First-principles data

r²SCAN molecular dynamics run on Si0.5Ge0.5(100)-(2×1), with one Cl on each dimer atom, one impact of a neutral 25 eV Ar atom, incident along the normal, aimed at a point 0.1 Å from the middle of the widest gap between the top atoms, on a line that passes 1.85 Å from Ge 1.2 Å below the top and 0.23 Å from Ge 2.5 Å below the top, slab at 0 K (remark: the slab is thin for this impact; one trajectory, not a mean) finished: maximum depth d_max of Ar below the topmost host atom (negative above it) = 1.17 angstrom